Calculated properties

crystal; system; theory; remark; Fermi-level density of states of cation layer 13 [per eV per cation]; Fermi-level density of states of cation layer 14 [per eV per cation]; Fermi-level density of states of cation layer 15 [per eV per cation]; Fermi-level density of states of cation layer 16 [per eV per cation]; Fermi-level density of states of cation layer 17 [per eV per cation]
T-phase (P4mm) BaTiO3 (001) layer between two grounded Pt (001) contacts; 17 cation planes, BaO-terminated, fcc Pt strained to the film, abrupt single-domain model, all outermost cations at the top interface replaced by Ca, P pointing away from the top interface, planes numbered from the interface P points away from; r²SCAN+rVV10; not checked against measurements; 1.4e-06; 0.00036; 0.00012; 0.0061; 0.018